{"compound": "thermal ALD of Co on Co(0001) from Co(acac)2, then AlH3(N(CH3)3)", "system": "doses: 10 Pa for 2 s then 100 Pa for 10 s, with 5 s purges, acac: acetylacetonate", "method": "a mean-field microkinetic model on r2SCAN+rVV10//rev-vdW-DF2 (worse than guessing on published processes)", "remark": "this model missed its lab check; the model has no sink for the precursor's carbon, so any that stays limits growth; the precursor may be bound too weakly, as this method favours another spin; saturation is unsure, as dense layers rebuild the surface; the cycles deposit an excess of the co-reactant's metal, with solid CoAl favoured; the co-reactant alone keeps depositing its own metal", "net per-cycle Co growth at 200 °C [atoms/nm²]": 0.10}
{"compound": "thermal ALD of CoSi2 on Co/Si-terminated CoSi2(110) from Co(Me-amd)2, then SiH4", "system": "doses: 10 Pa for 2 s then 100 Pa for 10 s, with 5 s purges, Me-amd: N,N'-dimethylacetamidinate", "method": "a mean-field microkinetic model on optB88-vdW//rev-vdW-DF2 (worse than guessing on published processes)", "remark": "this model missed its lab check; the model has no sink for the precursor's carbon, so any that stays limits growth; no growth of CoSi2, with solid C favoured; that may be false, as this functional puts deposition too far uphill", "net per-cycle Co growth at 100 °C [atoms/nm²]": 0.0059, "net per-cycle Si growth at 100 °C [atoms/nm²]": 0.012, "net per-cycle Co growth at 200 °C [atoms/nm²]": 0.00, "net per-cycle Si growth at 200 °C [atoms/nm²]": 0.00, "net per-cycle Co growth at 300 °C [atoms/nm²]": 0.020, "net per-cycle Si growth at 300 °C [atoms/nm²]": 0.040}
{"compound": "thermal ALD of CoSi on Co/Si-terminated CoSi(100) from Co(iPr-amd)2, then Si2Cl6, then H2", "system": "doses: 10 Pa for 2 s then 100 Pa for 10 s then 100 Pa for 10 s, with 5 s purges, iPr-amd: N,N'-diisopropylacetamidinate", "method": "a mean-field microkinetic model on r2SCAN+rVV10//rev-vdW-DF2 (worse than guessing on published processes)", "remark": "this model missed its lab check; growth from the precursor alone may be false; the precursor already loosens a ligand as it lands; the model has no sink for the precursor's carbon, so any that stays limits growth; the precursor may be bound too weakly, as this method favours another spin; the slab's lower magnetic state isn't used; no growth of CoSi, with solid Si3N4 favoured; that may be false, as this functional puts deposition too far uphill", "net per-cycle Co growth at 100 °C [atoms/nm²]": 0.070, "net per-cycle Si growth at 100 °C [atoms/nm²]": 0.0099}